First-principles data

The reaction Mo(MeCp)(CO)2(NO) → Mo(MeCp)(CO)(NO)* + CO (Mo(MeCp)(CO)2(NO) = dicarbonyl(methylcyclopentadienyl)(nitrosyl)molybdenum) on W native oxide, modeled as a-WO$_3$ with 4.1 OH/nm² (in-plane cell area 1.46 nm²) was studied in r2SCAN+rVV10 (remark: one patch of a glass that a learned potential made), where its d_Mo-O (new bond, product state) equals 2.08 Å.
Within r2SCAN+rVV10, the reaction O-H* + MoO2Cl2 → O-MoO2Cl* + HCl on hydroxylated rutile SnO$_2$(110) (4.7 terminal and 4.7 bridging OH per nm²) (in-plane cell area 1.29 nm²) (remark: sensitive to the slab's thickness) is found to have a d_Mo-O (new bond, product state) of 1.81 Å.